{"formula": "GeHf₃O₈", "sg": "C2/m, No. 12", "xc": "PBEsol", "density [g/cm³]": 8.799, "mean distance to the nearest neighbour [Å]": 1.973, "lattice constant a [Å]": 9.362, "lattice constant b [Å]": 6.274, "lattice constant c [Å]": 4.730, "β of the conventional cell [°]": 90.21}
{"formula": "Hf₂S₅Se₂Sn₂Te", "sg": "P1, No. 1", "xc": "PBE", "density [g/cm³]": 5.460, "mean distance to the nearest neighbour [Å]": 2.582, "lattice constant a [Å]": 7.509, "lattice constant b [Å]": 7.537, "lattice constant c [Å]": 7.594, "mean distance from Sn to its 6 nearest neighbours [Å]": 2.733}